Calculated properties

Ga2Al3As3Sb2 (I-4m2), (100) surface, 6.2 Å film by r²SCAN → ionization energy 5.0 eV
InBiS (#12), 2D sheet, 1 layer by optB88-vdW → ionization energy 5.0 eV
Al2MoO6 (#136), (0 0 1) surface plane, 12.9 Å film by WC → ionization energy 5.1 eV
RbZnInAs2 (#12), (1 0 0) surface plane, 13.5 Å film by HSE → ionization energy 4.0 eV
Si2Te2I (#2), 2D sheet, 1 layer by SCAN → ionization energy 5.1 eV
lithium hexafluoroplumbate (#162), (11-20) surface plane, 5.0 Å film by GGA-PBEsol → ionization energy 8.7 eV
Hf2Sn2PtSe10 (#8), 2D sheet, 2 layers by r2SCAN+rVV10 → ionization energy 6.0 eV
BaCoO3 (Cmcm), (100) surface, 8.5 Å film by HSE → ionization energy 6.2 eV
Mg2Zn3Se4Te (#160), (11-20) surface plane, 6.2 Å film by SOGGA → ionization energy 5.7 eV
Hf3S3Se2Te (#8), 2D sheet, 1 layer by r2SCAN+D3(BJ) → ionization energy 5.3 eV
VMoO5 (Cm), (010) surface, 7.4 Å film by BLYP → ionization energy 5.0 eV
MgCu2SiSe4 (#121), (1 0 0) surface plane, 8.5 Å film by GGA-PBEsol (remark: doubtful: the cells may differ in a second way, such as a distortion that only some of them made, so their differences needn't come from the stated change) → ionization energy 5.4 eV
RaCoN3 (#12), (0 1 0) surface plane, 4.5 Å film by HSE → ionization energy 2.6 eV
ScInS2, (11-20) film, about 7 Å thick (on the ordered crystal's own axes) by GGA-PBEsol → ionization energy 5.0 eV
Mg2HfO4 (C2/m), (100) surface, 10.6 Å film by rev-vdW-DF2 → ionization energy 6.5 eV
Y2CN2O2 (#164), (11-20) surface plane, 7.4 Å film by optB86b-vdW → ionization energy 4.9 eV